Compound, Space group, Case, Theory, Result
SrPbRu2O6, I-42m, -0.5% biaxial strain in the (110) plane, optB88-vdW, density of states N(E) averaged over approximately E_F ± 0.2 eV 0.607 states/eV per atom; spin polarisation near the Fermi level -22.71 %; maximum site-projected spin moment 0.895 μ_B
LuAu₂, No. 139, -, PBE, ΔE_f -0.85 eV/atom
VTa₂NbC₄, No. 25, -0.75% uniaxial strain along [100], LDA, average volume per atom 10.2 Å^3/atom
In2PI, P3m1, at 3 GPa, PBE+D3(BJ), density of states N(E) averaged over approximately E_F ± 0.4 eV 0.224 states/eV per atom